First-principles data

Calculations on a substitutional H impurity at the N site in β-Si₃N₄ [P6₃/m] (site: N 2c (3-fold axis), charge state: +2, 1E20 defects/cc, w/o free-carrier scattering) with HSE06 (partly with r²SCAN force constants) + T-matrix and Boltzmann transport (remark: the same calculation in r2SCAN missed its lab check on dopants that give free carriers; this method makes the pure crystal's conductivity far too high; rough, as a distortion around the defect is nearly unstable) yield an average mass-only phonon-defect scattering rate at 2 THz of 0.026 ns⁻¹, an average mass-only phonon-defect scattering rate at 3 THz of 0.17 ns⁻¹, an average mass-only phonon-defect scattering rate at 4 THz of 0.33 ns⁻¹, an average mass-only phonon-defect scattering rate at 6 THz of 2.1 ns⁻¹, an average mass-only phonon-defect scattering rate at 8 THz of 9.4 ns⁻¹ and an average mass-only phonon-defect scattering rate at 12 THz of 16 ns⁻¹.

Calculations on an O atom (bonded to 1 In and 2 Ga; 3.55 Å from the defect) at interstitial H (charge -1; as H on metal; nearest metals In at 1.8 Å, Ga at 1.8 Å, Zn at 2.8 Å, Ga at 3.0 Å and In at 3.1 Å) in amorphous oxide with a metal composition of In:Ga:Zn = 2:3:1 with r2SCAN (remark: not checked against measurements; a learned potential made the glass; usually not the lowest form at this charge; without the cell's charged background, about 0.2 eV higher per unit of positive charge; with the core hole its sign may differ) yield an O 1s BE shift (initial state only) vs. mean O BE of the defect-free film of 0.19 eV and an O 1s BE shift (initial state only, same atom, defective minus pristine) of 0.02 eV.

With rev-vdW-DF2, we obtain for CH₃C(CH₃)N_ads on molybdenum (111) (remark: this method missed its lab check) a formation energy taking CH₄(g), NH₃(g) and H₂(g) as reference states of 1.18 eV.

With r2SCAN, we obtain for a Ga atom (bonded to 5 O; 3.76 Å from the defect) at an O vacancy holding one H (charge +1; as H on metal; the missing O was bonded to 1 Ga and 3 Zn; nearest metals Ga at 1.9 Å, Zn at 2.1 Å, Zn at 2.7 Å, Zn at 3.3 Å and Zn at 3.4 Å) in amorphous InGaZnO4 of low density (5.53 g/cm³) (remark: not checked against measurements; a learned potential made the glass; without the cell's charged background, about 0.2 eV higher per unit of positive charge; with the core hole its sign may differ) a Ga 1s BE shift (initial state only) vs. mean Ga BE of the defect-free film of -0.45 eV and a Ga 1s BE shift (initial state only, same atom, defective minus pristine) of -0.10 eV.

With harmonic transition-state theory on optB88-vdW//rev-vdW-DF2, we obtain for the decomposition of CH₃CHCH* into CH₃CCH* and H* over the Mo/Si-terminated (110) facet of MoSi₂ in its tetragonal phase (remark: the same calculation in rev-vdW-DF2 missed its lab check on barriers) a decadic logarithm of the forward rate coefficient in s⁻¹ at 200 °C of 10.3, a decadic logarithm of the forward rate coefficient in s⁻¹ at 300 °C of 10.7, a decadic logarithm of the forward rate coefficient in s⁻¹ at 400 °C of 11.0 and a log10 of the site-normalized backward rate constant in s⁻¹ at unit coverages, 300 °C of 6.1.

Calculations on the gas-phase dissociative ionization e⁻ + Me2SO2 → CH3SO2CH2⁺ (rearranged) + H + 2 e⁻ (parent molecule: dimethyl sulfone) with CCSD(T)//ωB97X-D3(BJ) (remark: not checked against measurements) yield a thermochemical onset at 0 K of 11.96 eV.

With r2SCAN, we obtain for a substitutional Cr impurity at the Te site in α-TeO₂ [P4₁2₁2] a local magnetic moment on the Cr atom in charge state 0, within its PAW sphere of 1.78 μ_B, a local magnetic moment on the Cr atom in charge state -1, within its PAW sphere of 2.58 μ_B and a local magnetic moment on the Cr atom in charge state -2, within its PAW sphere of 3.27 μ_B.

With PBE0-D3(BJ)//ωB97X-D3(BJ), we obtain for the ligand-exchange pathway from TaF₅ + BCl₃ to TaClF₄ + BCl₂F in the gas phase (remark: not checked against measurements) a 298 K reaction enthalpy of -29.6 kJ mol⁻¹.

With rev-vdW-DF2//r²SCAN+rVV10, we obtain for the removal of one surface atom as H2O(g) on rearranged form of amorphous SiO2 with free OH, after adsorbing 2.8 HCl per nm² (1.45 nm² cell) (remark: not checked against measurements; a rebuilt layer, which a real surface needn't reach; an upper bound; one patch of a glass that a learned potential made) an energy cost of removal at the easiest site found, with any ligands abstracted from the surface of 0.68 eV.

With PBEsol on rescaled r²SCAN geometries, we obtain for a free-standing 1.35 nm thick (100) film of Ir [Fm-3m] (7 atomic layers, 300 K, current along [011]) (remark: not checked against measurements) a width-normalized ballistic conductance of 29.2 G₀/nm, an area-specific ballistic conductance G_bal/A of 1.69 ×10¹⁵ S/m², a ratio of ballistic conductance per cross-sectional area to that of the bulk of 0.825 and a fraction of bulk conductivity at the same constant scattering time of 0.672.

Calculations on Ni_2 on Ru(0001)-(2×2)-O (0.25 ML, hcp sites) (lowest-energy structure found, unreacted with the surface) with RPBE (remark: the same calculation in r2SCAN+rVV10 missed its lab check) yield a cluster binding energy per atom vs. separated adatoms on the surface (positive = bound) of 0.07 eV, an adatom detachment energy (one atom, final state an isolated adatom) of 0.15 eV, a formation energy per atom relative to the bulk metal of 1.03 eV and an average energy per atom needed to remove all atoms of the cluster from the surface to vacuum as free atoms of 3.10 eV.

Calculations on dissociative electron capture by gaseous TaCl₅(AsH₃) to give TaCl₄(AsH₃) + Cl⁻ with ωB97M-V//ωB97X-D3(BJ) (remark: not checked against measurements) yield a thermochemical onset at 0 K of -0.04 eV.